First-principles data

## Ge4Pt2Y3 [C2/m]
DFT-r2SCAN results
DOS at the Fermi level: 0.38 per eV per atom

## La2Mg3Sn4 [Cmce]
DFT-r2SCAN results
DOS at the Fermi level: 0.41 per eV per atom

## AgIn4Mg3 [C2/m]
DFT-r2SCAN results
DOS at the Fermi level: 0.39 per eV per atom

## Pd3Te8V [C2/m]
r2SCAN+rVV10 results
DOS at the Fermi level: 0.47 per eV per atom

## AuSnTi2 [I4/mmm]
DFT-r2SCAN results
DOS at the Fermi level: 0.24 per eV per atom

## Ir3La4 [C2/m]
DFT-r2SCAN results
DOS at the Fermi level: 0.62 per eV per atom

## Sc2TiAlN [P4/mmm]
DFT-r2SCAN results
DOS at the Fermi level: 0.50 per eV per atom

## VFeCo [I4mm]
DFT-r2SCAN results
DOS at the Fermi level: 0.77 per eV per atom